First-principles data

[DFT (r2SCAN)] Ru2FeAl in R-3m, Au substituting for Ru, 1 in 16: density of states within about 0.4 eV of the Fermi level = 0.533 states/eV per atom, net spin moment of the cell = 0.036 μB, largest spin moment on one atom = 3.136 μB
[vdW-DF] RhNiAl in Fmmm: density of states within about 0.4 eV of the Fermi level = 0.688 states/eV per atom